Simulation summary

| Crystal | System | Method | Si-Si internuclear distance across the new bond in the optimized product structure [Å] | r(H-Si), bond formed, in the product geometry [Å] |
|---|---|---|---|---|
| clean Si(001)-2×1 | reaction Si3H8(g) → Si3H7* + H* (dissociative adsorption) at facing atoms of two dimer rows (bare Si and bare Si), 2.36 nm² cell | r²SCAN+rVV10 | 2.34 | 1.50 |